compound & space group & system & method & remark & result \\
\hline
SrMg$_4$Pd & Pmma & - & r2SCAN & - & net magnetic moment μ 0.0 Bohr magnetons per atom \\
LaGd$_{15}$Cu$_{16}$O$_{48}$ & R32 & - & HSE06 & - & E$_f$ -1.9 eV/atom \\
Ti$_3$GeC$_2$ & P6$_3$/mmc & (0001) slab & r2SCAN & - & E$_{surf}$ 2.6 J/m² \\
monoclinic CoGe & C2/m & interstitial Ni & r2SCAN & with one Co atom pushed out of its site, with the framework broken & binding energy of an extra nickel atom to the host lattice -0.18 eV \\
Ag$_8$V$_7$MoF$_{48}$ & P$\bar{1}$ & - & r2SCAN & - & E$_f$ -2.5 eV/atom \\
Cu$_8$Al$_{15}$RhO$_{32}$ & C2/m & - & r2SCAN+U & - & largest site-resolved magnetic moment 0.74 μB; net magnetization 0.00 T; E(lowest non-FM order) − E(FM) -4 meV per magnetic atom \\
La$_9$In$_4$ & I4/m & (150) slab & r2SCAN & - & E$_{surf}$ 0.9 J/m² \\
ThIrP & I4$_1$md & - & r2SCAN & - & density 12.57 g/cm³; decomposition energy (negative if stable) -78 meV/atom; E$_{coh}$ per atom 6.89 eV/atom; N(E$_F$) 0.53 per eV per atom \\